| Compound | System | Functional | Remark | Result |
|---|---|---|---|---|
| an O vacancy with added N near the interface of amorphous SiO2 on amorphous InGaZnO4 (model 2) | 0.5 Å into the amorphous InGaZnO4 from interface 1 | HSE06 | one site in one model; the passivant doesn't stay bonded at the defect | integrated spin density in charge state +5 0.00 μ_B; shortest bond length of the N atom, to O, charge state +5 1.219 Å; IAO-based partial atomic charge on N at total charge +5 0.32 e |
| Re adatom on free-standing monolayer 2H-WSe₂ | - | HSE06 | the same atoms are lower as another defect; such sites, shapes and spins missed their lab check | total magnetic moment (spin only) in charge state +1 0.0 μ_B; nearest-neighbor Re–W distance in charge state +1 2.30 Å; QB(Re) at q = +1 0.24 e; total magnetic moment (spin only) in charge state 0 1 μ_B; nearest-neighbor Re–W distance in charge state 0 2.26 Å; QB(Re) at q = 0 0.24 e |
| interstitial H near the interface of HfO2 on GaAs(110) | 0.0 Å into the GaAs from interface 2, the lower (110) face of GaAs against HfO2, bonded to 1 H at charge +1, bonded to 1 Hf at charge -1 | HSE06 | one site in one model; the defect moves or rebonds away from this site | integrated spin density in charge state 0 1 μ_B; H–H bond length, the shortest bond of the H atom, in charge state 0 0.757 Å; IAO-based partial atomic charge on H at total charge 0 0.04 e; maximum Hirshfeld spin moment on a single atom (Ga), charge state 0 0.40 μ_B |
| substitutional Ga on an Hf site near the amorphous HfO₂/amorphous In₃GaZn₂O₈ interface | 2.0 Å from interface 2 in a-HfO₂, coordinated by 7 O | HSE06 | one site in one model | integrated spin density in charge state +1 0.00 μ_B; shortest bond length of the Ga atom, to O, charge state +1 1.864 Å; IAO-based partial atomic charge on Ga at total charge +1 1.05 e |
| C interstitial near the nitrided SiO₂/4H-SiC interface on the polar (0001) and (000-1) faces | 0.6 Å into the amorphous SiO2 from interface 2, the C face, (000-1), of 4H-SiC against nitrided SiO2, bonded to 2 C at charge +2, bonded to 1 C + 3 Si at charge -2 | HSE06 | one site in one model; its depth differs with its charge | integrated spin density in charge state +2 0.00 μ_B; C–C bond length, the shortest bond of the C atom, in charge state +2 1.299 Å; IAO-based partial atomic charge on C at total charge +2 0.16 e |
| O vacancy near the interface of Hf₀.₅Zr₀.₅O₂ on SiO₂ on Si(001) | 2.7 Å into the amorphous Hf0.5Zr0.5O2 from interface 2, the first interface of SiO2 with Hf0.5Zr0.5O2, at a site bonded to 1 Hf + 2 Zr | HSE06 | one site in one model | integrated spin density in charge state 0 0.00 μ_B; shortest Zr–Hf separation across the vacancy, charge state 0 3.23 Å |
| V_Al near the interfaces of SiO₂ on polar-terminated Al₀.₂₅Ga₀.₇₅N | interface 1 (SiO₂ against metal-polar (0001) Al₀.₂₅Ga₀.₇₅N), 3.1 Å into Al₀.₂₅Ga₀.₇₅N, bonded to 4 N | HSE06 | one site in one model | integrated spin density in charge state -1 2 μ_B; shortest distance between N atoms on opposite sides of the vacancy, charge state -1 3.40 Å; maximum Hirshfeld spin moment on a single atom (N), charge state -1 0.79 μ_B |
| one Cl guest atom on free-standing monolayer 1H-MoS₂ with a top-and-bottom pair of V_S (closest possible) | landing-site geometry | RPBE-D3(0) on r²SCAN+rVV10 geometries | - | total spin magnetic moment 1 μ_B |
| interstitial H near the interface of SiO2 on Si(001) (model 2) | 1.4 Å into the Si from interface 1, bonded to 2 Si at charge +1, bonded to 1 Si at charge -1 | HSE06 | one site in one model | integrated spin density in charge state +1 0.00 μ_B; shortest bond length of the H atom, to Si, charge state +1 1.630 Å; IAO-based partial atomic charge on H at total charge +1 -0.19 e |
| vacant As site near the interface of Al₂O₃ with As-terminated In₀.₅Ga₀.₅As(001) | IF 1, upper As-terminated (001) In₀.₅Ga₀.₅As face against Al₂O₃, depth 6.8 Å in In₀.₅Ga₀.₅As, NN: 2 Ga, 2 In | HSE06 | one site in one model | integrated spin density in charge state +3 0.00 μ_B; shortest distance between In atoms on opposite sides of the vacancy, charge state +3 5.00 Å |
| vacant oxygen site near the boundary between (112̄0)-oriented ZnO and its amorphous Al₂O₃ overlayer | 5.5 Å into the ZnO from interface 1, site bonded to 4 Zn | HSE06 | one site in one model | integrated spin density in charge state +1 1 μ_B; shortest distance between Zn atoms on opposite sides of the vacancy, charge state +1 3.31 Å; maximum Hirshfeld spin moment on a single atom (Zn), charge state +1 0.18 μ_B |
| regular Si-Si bond with added 2 F near the interface of SiO2 on relaxed Si0.5Ge0.5(001) | in the Si₀.₅Ge₀.₅, 0.7 Å away from interface 2 | HSE06 | one site in one model | integrated spin density in charge state 0 0.00 μ_B |